Calculated properties

crystal	space group	system	functional	remark	result
monoclinic Ta₇Sn₃O₂₀	C2/c	-	DFT-PBEsol	-	volume 13.0 Å³/atom
monoclinic GeSiAs	C2/m	-	DFT-HSE06	-	computed least direct gap 1.66 eV
trigonal Cu₅CsO₃	P3̄m1	-	r2SCAN+U+rVV10	-	volume 16.5 Å³/atom
NbV3O10	P-4m2	-	DFT-HSE06	-	computed least direct gap 2.61 eV
rhombohedral Pt₂₁Mn₆Th	R3̄	-	DFT-r2SCAN	-	volume 15.6 Å³/atom
tetragonal Ti₂La₂Na₂GeO₁₀	I4/mmm	-	DFT-r2SCAN	-	formation energy -3.03 eV/atom
rhombohedral Ni₁₃Ca₄	R3̄m	-	DFT-r2SCAN	-	bulk modulus 87 GPa
monoclinic Bi₃AsSe₃	P2₁/m	-	r2SCAN+rVV10	-	shear modulus 16 GPa; Young's modulus 40 GPa
cubic HfPdBa₂O₆(100) surface	Fm3̄m	-	r2SCAN+rVV10	may be polar	surface energy 1.51 J/m2
LaPd3Se4	Pm-3n	-	DFT-r2SCAN	-	volume 22.2 Å³/atom
ZrIrSi	Pnma	(101) surface	DFT-r2SCAN	-	work function 3.67 eV
Sr2SnSiN4	I-4	-	evGW0 from r2SCAN	-	least direct gap by evGW0 4.16 eV
trigonal In₂AlB₃O₉	P3̄c1	-	DFT-HSE06	-	computed least direct gap 5.69 eV; computed band gap with spin-orbit coupling 5.31 eV; density 5.02 g/cm³; energy above competing phases 12 meV/atom
AgBO2	P21/c	-	DFT-r2SCAN	-	volume 13.1 Å³/atom
cubic OsTeSe	P2₁3	-	r2SCAN+rVV10	-	net magnetic moment 0.00 μB/atom
monoclinic Ge₄Se₇F₂	C2	-	HSE06+D3	-	computed band gap 2.78 eV